Calculated properties

Within r²SCAN, a self-trapped electron in Ca2ZrO4 in Pbam is found to have a trapping energy E_trap of 0.38 eV, a level depth from the CBM (E_CBM − E) of 1.38 eV, a distortion energy E_dist of 1.00 eV and a barrier height for site-to-site hopping of 0.05 eV.
Within r²SCAN, a small electron polaron in ZrPbO3 in Pbam is found to have a trapping energy E_trap of 0.04 eV, a level depth from the CBM (E_CBM − E) of 1.38 eV and a distortion energy E_dist of 1.34 eV.
A small electron polaron in Zn2TeSe in P-4m2 was studied in r2SCAN+rVV10 (remark: no self-trapped carrier was found), where its trapping energy E_trap equals 0.00 eV.
A self-trapped hole (STH) in SnZnCu2Se3S in P1 was studied in r²SCAN (remark: no self-trapped carrier was found), where its trapping energy E_trap equals 0.00 eV.
Within r²SCAN, a small electron polaron in CuLiCO3 in P21/c is found to have a trapping energy E_trap of 0.86 eV, a level depth from the CBM (E_CBM − E) of 2.05 eV and a distortion energy E_dist of 1.19 eV.
A self-trapped hole (STH) in Ga2CuAgSe4 in I-4 was studied in r²SCAN (remark: no self-trapped carrier was found), where its trapping energy E_trap equals 0.00 eV.
A small electron polaron in SnCd2SiP4 in I-4 was studied in r²SCAN (remark: no self-trapped carrier was found), where its trapping energy E_trap equals 0.00 eV.
A self-trapped hole in tetragonal BaTiO3 in P4mm was studied in r²SCAN (remark: By its imaginary polar vibration the perfect crystal would distort at 0 K, and these numbers are for the undistorted form), where its trapping energy E_trap equals 0.20 eV, its energy level above the valence band maximum equals 0.87 eV, its distortion energy E_dist equals 0.67 eV and its barrier height for site-to-site hopping equals 0.03 eV.
Within r2SCAN+rVV10, a small electron polaron in AlInAg2Te4 in I-4 (remark: no self-trapped carrier was found) is found to have a trapping energy E_trap of 0.00 eV.
A small electron polaron in MoSrO4 in P21/c was studied in r²SCAN, where its trapping energy E_trap equals 1.10 eV, its level depth from the CBM (E_CBM − E) equals 2.34 eV, its distortion energy E_dist equals 1.24 eV and its barrier height for site-to-site hopping equals 0.45 eV.
Within r2SCAN+rVV10, a self-trapped electron in Ga4SbAs3 in P-43m (remark: no self-trapped carrier was found) is found to have a trapping energy E_trap of 0.00 eV.
Within r²SCAN, a small electron polaron in pseudocubic Si3P4 in P-43m (remark: no self-trapped carrier was found) is found to have a trapping energy E_trap of 0.00 eV.
Within r2SCAN+rVV10, a self-trapped hole (STH) in BaTe in P63/mmc (remark: no self-trapped carrier was found) is found to have a trapping energy E_trap of 0.00 eV.
A small electron polaron in Na2Se3 in Pnma was studied in r²SCAN, where its trapping energy E_trap equals 0.23 eV.
A small electron polaron in SnTe in Pnma was studied in r2SCAN+rVV10 (remark: no self-trapped carrier was found), where its trapping energy E_trap equals 0.00 eV.
Within r²SCAN, a self-trapped hole (STH) in Mg3BN3 in P4/mmm is found to have a trapping energy E_trap of 0.22 eV, an energy level above the valence band maximum of 0.72 eV and a distortion energy E_dist of 0.50 eV.
Within r²SCAN, a self-trapped hole (STH) in Sr7HfB6O18 in R-3 is found to have a trapping energy E_trap of 1.04 eV, an energy level above the valence band maximum of 2.49 eV and a distortion energy E_dist of 1.45 eV.
A small electron polaron in cubic SnBaO3 was studied in r²SCAN (remark: no self-trapped carrier was found), where its trapping energy E_trap equals 0.00 eV.
Within r²SCAN, a small electron polaron in arsenopyrite-type FeSbS (remark: no self-trapped carrier was found) is found to have a trapping energy E_trap of 0.00 eV.
A self-trapped hole (STH) in ceria (CeO2) in Fm-3m was studied in r²SCAN, where its trapping energy E_trap equals 0.09 eV, its energy level above the valence band maximum equals 0.76 eV, its distortion energy E_dist equals 0.67 eV and its barrier height for site-to-site hopping equals 0.03 eV.
Within r2SCAN+rVV10, a small electron polaron in In2Cu2Te3S in C2 (remark: no self-trapped carrier was found) is found to have a trapping energy E_trap of 0.00 eV.
Within r²SCAN, a self-trapped hole (STH) in Y4Si2O7S3 in I41/amd is found to have a trapping energy E_trap of 0.71 eV, an energy level above the valence band maximum of 1.50 eV and a distortion energy E_dist of 0.79 eV.
Within r²SCAN, a self-trapped hole (STH) in skutterudite Co2Ge3S3 (remark: no self-trapped carrier was found) is found to have a trapping energy E_trap of 0.00 eV.
A self-trapped electron in CaLaGa3S7 in P21 was studied in r²SCAN, where its trapping energy E_trap equals 0.08 eV, its level depth from the CBM (E_CBM − E) equals 1.34 eV and its distortion energy E_dist equals 1.26 eV.